{"compound": "bare TiN(100) substrate compared with an amorphous Si3N4 substrate exposing 4.3 NH2 and 4.3 NH sites per nm²", "system": "initial uptake of bis(ethylcyclopentadienyl)ruthenium after the inhibitor N,N-dimethylaniline (100 Pa; a full layer wherever it stays), precursor pressure at the surface 10 Pa", "method": "transition-state theory on r2SCAN+rVV10 (no better than guessing on published processes)", "remark": "this method missed its lab check on sticking probabilities; first steps on ideal surfaces, not a film's selectivity; one patch of a glass that a learned potential made; the slab has a lower form; this approach missed its lab check on selectivity", "log₁₀(r(TiN(100))/r(Si3N4)), T = 350 °C": -4.5}